Simulation summary

With r2SCAN shifted to the HSE06 gap, we obtain for Rb3Ag2F9 (space group P-3m1, no. 164) a refractive index at 589 nm (across c) of 2.28 and a refractive index at 589 nm (along c) of 2.21. Calculations on K3Ta3Si2O13 (space group P-62m, no. 189) with r2SCAN shifted to the HSE06 gap yield a refractive index at 589 nm (across c) of 1.89 and a refractive index at 589 nm (along c) of 1.98. Calculations on CaAg2F12 (space group P-4m2, no. 115) with r2SCAN+rVV10 shifted to the HSE06 gap yield a refractive index at 589 nm (across c) of 2.09 and a refractive index at 589 nm (along c) of 2.06. Calculations on BaGaAs (space group Cm, no. 8) with r2SCAN+rVV10 shifted to the HSE06 gap yield a refractive index at 589 nm (at 17° from c) of 3.76, a refractive index at 589 nm (at 35° from a) of 3.86 and a refractive index at 589 nm (along b) of 5.27. Calculations on BaTeSe (space group Cc, no. 9) with r2SCAN+rVV10 shifted to the HSE06 gap yield a refractive index at 589 nm (along b) of 3.57, a refractive index at 589 nm (at 22° from a) of 2.16 and a refractive index at 589 nm (at 39° from c) of 2.37. Calculations on Ag2SnTeO6 (space group C2/m, no. 12) with r2SCAN shifted to the HSE06 gap yield a refractive index at 589 nm (along b) of 2.43, a refractive index at 589 nm (at 13° from c) of 2.59 and a refractive index at 589 nm (at 49° from a) of 2.71. Calculations on Zr6CCl14 (space group Cmce, no. 64) with r2SCAN shifted to the HSE06 gap yield a refractive index at 589 nm (along a) of 3.44, a refractive index at 589 nm (along b) of 3.08 and a refractive index at 589 nm (along c) of 3.00. With r2SCAN shifted to the HSE06 gap, we obtain for SrCa2NpN4 (space group Imma) a refractive index at 589 nm (along a) of 2.60, a refractive index at 589 nm (along b) of 2.80 and a refractive index at 589 nm (along c) of 2.74. With r2SCAN+U shifted to the HSE06 gap, we obtain for NaLi2TiCl6 (space group P1, no. 1) a refractive index at 589 nm (at 64° from b) of 1.78, a refractive index at 589 nm (at 45° from c) of 1.80 and a refractive index at 589 nm (at 27° from a) of 1.81. Calculations on SrZnOS (strontium zinc oxysulfide) (space group Pca21, no. 29) with r2SCAN shifted to the HSE06 gap yield a refractive index at 589 nm (along a) of 2.05, a refractive index at 589 nm (along b) of 2.11 and a refractive index at 589 nm (along c) of 2.07. Calculations on Rb2Pu3O8(SeO3)2 (space group P-1, no. 2) with r2SCAN shifted to the HSE06 gap yield a refractive index at 589 nm (at 8° from c) of 1.90, a refractive index at 589 nm (at 45° from b) of 1.97 and a refractive index at 589 nm (at 23° from a) of 2.03. With r2SCAN shifted to the HSE06 gap, we obtain for Li2Cd2TeO6 (space group C2/m) a refractive index at 589 nm (perpendicular to the ab plane) of 1.82, a refractive index at 589 nm (along a) of 1.89 and a refractive index at 589 nm (along b) of 1.90. With r2SCAN+rVV10 shifted to the HSE06 gap, we obtain for AsSeS (space group P21, no. 4) a refractive index at 589 nm (along b) of 2.88, a refractive index at 589 nm (at 42° from c) of 3.08 and a refractive index at 589 nm (at 29° from a) of 3.26. Calculations on LiInSnSe4 (space group I-4, no. 82) with r2SCAN+rVV10 shifted to the HSE06 gap yield a refractive index at 589 nm (across c) of 2.75 and a refractive index at 589 nm (along c) of 2.74. Calculations on PbFeCl5 (space group C2/c) with r2SCAN+U+rVV10 shifted to the HSE06 gap yield a refractive index at 589 nm (along b) of 2.00, a refractive index at 589 nm (at 6° from c) of 2.11 and a refractive index at 589 nm (nearly perpendicular to the bc plane) of 2.15. Calculations on Ca2HgAs2 (space group Cmc21, no. 36) with r2SCAN+rVV10 shifted to the HSE06 gap yield a refractive index at 589 nm (along a) of 4.08, a refractive index at 589 nm (along b) of 4.00 and a refractive index at 589 nm (along c) of 3.76. Calculations on Tl2BaThSe4 (space group P2/m) with r2SCAN+rVV10 shifted to the HSE06 gap yield a refractive index at 589 nm (at 35° from a) of 2.85, a refractive index at 589 nm (along b) of 2.91 and a refractive index at 589 nm (at 16° from c) of 3.04. Calculations on Mg2InTaN4 (space group I-42m, no. 121) with r2SCAN shifted to the HSE06 gap yield a refractive index at 589 nm (across c) of 2.37 and a refractive index at 589 nm (along c) of 2.29. With r2SCAN+U shifted to the HSE06 gap, we obtain for NiFe2(PO4)2 (space group P21/c, no. 14) a refractive index at 589 nm (at 42° from a) of 1.73, a refractive index at 589 nm (at 42° from c) of 1.78 and a refractive index at 589 nm (along b) of 1.79. Calculations on Ca2BiMnO6 (space group P21/m, no. 11) with r2SCAN+U shifted to the HSE06 gap yield a refractive index at 589 nm (at 25° from a) of 2.39, a refractive index at 589 nm (along b) of 2.60 and a refractive index at 589 nm (at 21° from c) of 3.04. Calculations on MgCdP2O7 (space group C2, no. 5) with r2SCAN shifted to the HSE06 gap yield a refractive index at 589 nm (at 20° from c) of 1.66, a refractive index at 589 nm (along b) of 1.69 and a refractive index at 589 nm (at 32° from a) of 1.69. With r2SCAN shifted to the HSE06 gap, we obtain for Rb2KIF6 (space group P-1) a refractive index at 589 nm (at 22° from c) of 1.44, a refractive index at 589 nm (nearly perpendicular to the ac plane) of 1.60 and a refractive index at 589 nm (at 35° from a) of 1.60. Calculations on RbRh(PO4)2 (space group C2/m) with r2SCAN shifted to the HSE06 gap yield a refractive index at 589 nm (at 15° from b) of 0.54, a refractive index at 589 nm (at 38° from c) of 0.93 and a refractive index at 589 nm (at 43° from a) of 1.18. With r2SCAN+U shifted to the HSE06 gap, we obtain for Bi5CoFe4O15 (space group P1) a refractive index at 589 nm (at 31° from c) of 2.37, a refractive index at 589 nm (at 45° from a) of 2.44 and a refractive index at 589 nm (at 33° from b) of 2.50. Calculations on K2MoO4 (space group C2/m) with r2SCAN shifted to the HSE06 gap yield a refractive index at 589 nm (nearly perpendicular to the ab plane) of 1.77, a refractive index at 589 nm (along b) of 1.79 and a refractive index at 589 nm (at 9° from a) of 1.79. With r2SCAN+rVV10 shifted to the HSE06 gap, we obtain for Ba2CeMnS5 (space group Cmc21) a refractive index at 589 nm (along a) of 2.65, a refractive index at 589 nm (along b) of 2.74 and a refractive index at 589 nm (along c) of 2.55. With r2SCAN+U+rVV10 shifted to the HSE06 gap, we obtain for Cs3NiCl7 (space group P4/mbm, no. 127) a refractive index at 589 nm (across c) of 2.32 and a refractive index at 589 nm (along c) of 2.33. With r2SCAN+rVV10 shifted to the HSE06 gap, we obtain for C13H16Br2Zr (space group P-1, no. 2) a refractive index at 589 nm (at 24° from a) of 1.88, a refractive index at 589 nm (at 38° from b) of 1.88 and a refractive index at 589 nm (at 56° from b) of 1.95. Calculations on Rb2SmTmS4 (space group P2/m) with r2SCAN+rVV10 shifted to the HSE06 gap yield a refractive index at 589 nm (perpendicular to the ab plane) of 2.18, a refractive index at 589 nm (along b) of 2.29 and a refractive index at 589 nm (along a) of 2.30. With r2SCAN+U shifted to the HSE06 gap, we obtain for Mn5O8 (space group R-3m, no. 166) a refractive index at 589 nm (across c) of 2.90 and a refractive index at 589 nm (along c) of 2.35. With r2SCAN+rVV10 shifted to the HSE06 gap, we obtain for CdSn2F6·6H2O (space group P-1, no. 2) a refractive index at 589 nm (at 27° from c) of 1.59, a refractive index at 589 nm (at 48° from b) of 1.60 and a refractive index at 589 nm (at 44° from a) of 1.61. With r2SCAN+rVV10 shifted to the HSE06 gap, we obtain for C12H20BPSi (space group P21) a refractive index at 589 nm (along b) of 1.67, a refractive index at 589 nm (perpendicular to the bc plane) of 1.76 and a refractive index at 589 nm (along c) of 1.85.